| Formula | Symmetry | System | Method | Remark | γ_surf [J/m^2] |
|---|---|---|---|---|---|
| Cu3SbSe4 | I-42m | (100) surface, 11.3 Å film | r2SCAN | doubtful: the cell's symmetry or starting geometry may have kept it from a lower structure | 0.78 |
| (11-20)-oriented O3-CoNaO2 surface | R-3m, #166 | slab thickness = 10.1 Å | MACE-MPA-0 (machine-learned potential) | - | 0.99 |
| (1 1 0)-oriented antifluorite Na2S surface | - | slab thickness = 11.6 Å | MACE-MPA-0+D3(BJ) (machine-learned potential) | - | 0.64 |
| (1 1 0)-oriented L21 InCu2Lu surface | - | slab thickness = 9.3 Å | PBE+D3(BJ) | doubtful: it includes the strain energy of another functional's geometry | 1.73 |